HSE06 hybrid DFT run on AlN, hydrogen–titanium defect pair (H_i–Ti_Al), charge +1, spin 1/2, about Cs symmetry, nucleus: N with 1 H at 1.03 Å, 3 Al at 1.96 to 1.98 Å and 1 Ti at 2.14 Å, 2.14 Å from the atom with the most spin (remark: this charge is never the stable one) finished: ¹⁴N HFC principal value Aii (lowest in magnitude) = -0.87 MHz, ¹⁴N A-tensor eigenvalue of intermediate magnitude = -3.14 MHz, A(¹⁴N) principal value (largest in magnitude) = -4.61 MHz, core polarisation term of the ¹⁴N isotropic HFCC = -0.84 MHz
HSE06 hybrid DFT run on GaN, hydrogen–tin defect pair (H_i–Sn_Ga), charge +1, spin 1/2, about Cs symmetry, nucleus: N with 3 Ga at 1.95 to 1.97 Å and 1 Sn at 2.08 Å, 2.08 Å from the atom with the most spin (remark: this charge is never the stable one) finished: ¹⁴N HFC principal value Aii (lowest in magnitude) = 29.3 MHz, ¹⁴N A-tensor eigenvalue of intermediate magnitude = 29.5 MHz, A(¹⁴N) principal value (largest in magnitude) = 48.6 MHz, core polarisation term of the ¹⁴N isotropic HFCC = -5.96 MHz
HSE06 hybrid DFT run on BN (space group F-43m), Co on B's site, charge 0, spin 1, about Cs symmetry, nucleus: N with 3 B at 1.51 to 1.53 Å and 1 Co at 1.79 Å, 1.79 Å from the atom with the most spin finished: ¹⁴N HFC principal value Aii (lowest in magnitude) = 0.69 MHz, ¹⁴N A-tensor eigenvalue of intermediate magnitude = 2.52 MHz, A(¹⁴N) principal value (largest in magnitude) = 10.7 MHz, core polarisation term of the ¹⁴N isotropic HFCC = -2.75 MHz